DFT results

As2Se2S in C2/m, F dopant on a S site by r²SCAN+rVV10 with HSE06 band edges -> ZPL (e⁻ capture at q = 0) 0.67 eV, relaxation energy for electron capture in charge state 0 0.40 eV, avg. phonon energy (e⁻ capture at q = 0) 19 meV, lower bound on the Huang–Rhys factor S for electron capture in charge state 0 21.3, classical CC-diagram barrier to nonradiative electron trapping by a defect of charge 0 0.04 eV
2H-SnS2, Al dopant on a Sn site by DD-RSH-CAM (remark: further charges may be stable) -> (+/-) level relative to the valence band maximum 0.87 eV, (+/-) level's depth below the conduction band minimum 1.82 eV
monoclinic ZrO2 in P21/c, Ti on Zr's site next to Y on Zr's site by HSE06 (remark: the host may rearrange around Ti_Zr–Y_Zr(+1); the host may rearrange around Ti_Zr(+2); the host may rearrange around Y_Zr(+1)) -> binding energy Eb for Fermi level at the host's own trapped hole's level (energy released on pairing) 0.17 eV
(10-10) ScMnSi surface in P-62m, outermost layer Sc, subsurface Si and Mn by r2SCAN -> E_vac − EF 3.43 eV